Calculated properties

Formula	System	Theory	Remark	Result
Si migration in bulk Rh	-	RPBE	the same calculation in r2SCAN missed its lab check	activation enthalpy of diffusion, including any defect formation enthalpy 2.62 eV
S diffusion along the coincidence interface of Mo(001) with TiN(001)	matched at 8:9 surface cells, rotated by 45°, TiN strained by -0.7% and -0.7%	RPBE	the same calculation in r2SCAN missed its lab check; an idealized interface	Q = E_f + Em along [010] (E_f = 0 if no defect must form) 1.77 eV; Q = E_f + Em along [-100] (E_f = 0 if no defect must form) 1.77 eV; minimum activation energy over directions, referenced to bulk diffusion -0.97 eV; minimum Qgb plus segregation energy, relative to lattice diffusion -3.43 eV